{"compound": "Zr5Ti7O24", "space_group": "Pc", "method": "G0W0@r²SCAN (with r²SCAN's spin-orbit coupling added)", "calculated spin-orbit-corrected G0W0 minimum direct gap [eV]": 5.05, "calculated Eg,dir − Eg (G0W0+SOC) [eV]": 0.01}
{"compound": "monoclinic Y2Na2B2TeO10", "space_group": "P2_1/c", "method": "G0W0@r²SCAN (with r²SCAN's spin-orbit coupling added)", "calculated spin-orbit-corrected G0W0 minimum direct gap [eV]": 6.25, "calculated Eg,dir − Eg (G0W0+SOC) [eV]": 0.05}
{"compound": "tetragonal GeS2", "space_group": "I-42d", "method": "G0W0@r²SCAN (with r²SCAN's spin-orbit coupling added)", "calculated spin-orbit-corrected G0W0 minimum direct gap [eV]": 4.24, "calculated Eg,dir − Eg (G0W0+SOC) [eV]": 0.19}
{"compound": "orthorhombic SnTi3O8", "space_group": "Immm", "method": "G0W0@r²SCAN (with r²SCAN's spin-orbit coupling added)", "calculated spin-orbit-corrected G0W0 minimum direct gap [eV]": 3.46, "calculated Eg,dir − Eg (G0W0+SOC) [eV]": 0.00}
{"compound": "orthorhombic AuCsTe", "space_group": "Pmma", "method": "G0W0@r²SCAN (with r²SCAN's spin-orbit coupling added)", "calculated spin-orbit-corrected G0W0 minimum direct gap [eV]": 2.27, "calculated Eg,dir − Eg (G0W0+SOC) [eV]": 0.00}
{"compound": "monoclinic HgNa4Se3", "space_group": "Cc", "method": "G0W0@r²SCAN (with r²SCAN's spin-orbit coupling added)", "calculated spin-orbit-corrected G0W0 minimum direct gap [eV]": 2.87, "calculated Eg,dir − Eg (G0W0+SOC) [eV]": 0.00}
{"compound": "monoclinic Pb3B2O6", "space_group": "C2/m", "method": "G0W0@r²SCAN (with r²SCAN's spin-orbit coupling added)", "calculated spin-orbit-corrected G0W0 minimum direct gap [eV]": 4.37, "calculated Eg,dir − Eg (G0W0+SOC) [eV]": 0.16}
{"compound": "orthorhombic dizinc titanate", "space_group": "Imma", "method": "G0W0@r²SCAN (with r²SCAN's spin-orbit coupling added)", "calculated spin-orbit-corrected G0W0 minimum direct gap [eV]": 3.76, "calculated Eg,dir − Eg (G0W0+SOC) [eV]": 0.22}
{"compound": "monoclinic WPb2O5", "space_group": "C2/m", "method": "G0W0@r²SCAN (with r²SCAN's spin-orbit coupling added)", "calculated spin-orbit-corrected G0W0 minimum direct gap [eV]": 4.83, "calculated Eg,dir − Eg (G0W0+SOC) [eV]": 0.22}
{"compound": "cubic ZrCa6Se8", "space_group": "Fm-3m", "method": "G0W0@r²SCAN (with r²SCAN's spin-orbit coupling added)", "calculated spin-orbit-corrected G0W0 minimum direct gap [eV]": 3.10, "calculated Eg,dir − Eg (G0W0+SOC) [eV]": 0.00}
{"compound": "hexagonal silicon(IV) sulfide", "space_group": "P6_3mc", "method": "G0W0@r²SCAN", "calculated spin-orbit-corrected G0W0 minimum direct gap [eV]": 3.11, "calculated Eg,dir − Eg (G0W0+SOC) [eV]": 0.59}
{"compound": "trigonal Hg4Se3S", "space_group": "P3_221", "method": "G0W0@r²SCAN (with r²SCAN's spin-orbit coupling added)", "calculated spin-orbit-corrected G0W0 minimum direct gap [eV]": 1.72, "calculated Eg,dir − Eg (G0W0+SOC) [eV]": 0.00}
{"compound": "chekhovichite (Bi2Te4O11)", "method": "G0W0@r²SCAN (with r²SCAN's spin-orbit coupling added)", "calculated spin-orbit-corrected G0W0 minimum direct gap [eV]": 4.22, "calculated Eg,dir − Eg (G0W0+SOC) [eV]": 0.00}
{"compound": "tetragonal In2TeSe4", "space_group": "I4/m", "method": "G0W0@r²SCAN (with r²SCAN's spin-orbit coupling added)", "calculated spin-orbit-corrected G0W0 minimum direct gap [eV]": 2.43, "calculated Eg,dir − Eg (G0W0+SOC) [eV]": 0.17}
{"compound": "BiCd2VO6", "space_group": "Cmc21", "method": "G0W0@r²SCAN (with r²SCAN's spin-orbit coupling added)", "calculated spin-orbit-corrected G0W0 minimum direct gap [eV]": 3.91, "calculated Eg,dir − Eg (G0W0+SOC) [eV]": 0.02}
{"compound": "LiGe2P3", "space_group": "Cmc21", "method": "G0W0@r²SCAN (with r²SCAN's spin-orbit coupling added)", "calculated spin-orbit-corrected G0W0 minimum direct gap [eV]": 2.19, "calculated Eg,dir − Eg (G0W0+SOC) [eV]": 0.39}